r2SCAN meta-GGA gives LuFe2Si2 [I4/mmm] a bulk modulus of 133 GPa.
r2SCAN meta-GGA gives Mg8Ag [Cmcm] a bulk modulus of 45 GPa.
r²SCAN+rVV10 predicts that In5Te6 [C2/m] has a bulk modulus of 44 GPa.
r²SCAN+rVV10 predicts that PtTeBr2 [P-1] has a bulk modulus of 26 GPa.
r2SCAN meta-GGA gives Sc3ZnGa3 [Cmcm] a bulk modulus of 86 GPa.
r2SCAN meta-GGA predicts that Mn4Co3Ni3Si2 [P-6m2] has a bulk modulus of 162 GPa.
r²SCAN+U predicts that Nd2MgNiO6 [R-3] has a bulk modulus of 174 GPa.
r2SCAN meta-GGA gives yttrium cyanamide [R-3c] a bulk modulus of 80 GPa.
r2SCAN meta-GGA predicts that DyFe4Si2 [Pnnm] has a bulk modulus of 137 GPa.
r2SCAN meta-GGA gives MgZnSi2P4 [I-4] a bulk modulus of 86 GPa.
r2SCAN meta-GGA gives Zn2GeTe4 [I-4] a bulk modulus of 35 GPa.
r2SCAN meta-GGA gives FeAl3 [P42/mnm] a bulk modulus of 121 GPa.
r2SCAN meta-GGA predicts that Nb2Ga4C5 [R-3m] has a bulk modulus of 187 GPa.
r²SCAN+rVV10 gives Zn2GeS4 [I-4] a bulk modulus of 54 GPa.
r²SCAN+rVV10 predicts that LiSc4O5 [I4/m] has a bulk modulus of 180 GPa.
r2SCAN meta-GGA gives EuRuB4 [Pbam] a bulk modulus of 206 GPa.
r²SCAN+rVV10 predicts that CaHg2Te3 [Cc] has a bulk modulus of 35 GPa.
r²SCAN+U gives Cu2MgO4 [I4_1/amd] (no spin) a bulk modulus of 84 GPa.
r²SCAN+rVV10 gives La4Pt3Te [P6_3/mmc] a bulk modulus of 74 GPa.
r2SCAN meta-GGA predicts that Ti3Si [P4_2/n] has a bulk modulus of 133 GPa.
r2SCAN meta-GGA predicts that L11 PdPt [R-3m] has a bulk modulus of 210 GPa.
r2SCAN meta-GGA gives Sr6CdZr(BO3)6 [R-3] a bulk modulus of 77 GPa.
DFT (PBEsol) predicts that Li6Sr5 [Cmmm] has a bulk modulus of 14 GPa.
r2SCAN meta-GGA gives ThCr2Si2-type ScCo2Si2 a bulk modulus of 172 GPa.